Simulation summary

According to rev-vdW-DF2, the reaction Rh(C2H4)(CO)2* → Rh(CO)2* + C2H4* on Rh(111) (remark: DFT didn't follow the whole path) has a Rh-C distance in the transition state (breaking bond) of 2.11 Å, a magnitude of the transition state's imaginary frequency (rigid slab) of 177 cm-1, a net Bader charge on the adsorbate in the transition state of -0.37 e and a zero-point correction to the forward barrier of -0.06 eV.